Simulation summary

LiCuSbO4 (P2/c, no. 13) | r²SCAN | E_form: -1.45 eV atom⁻¹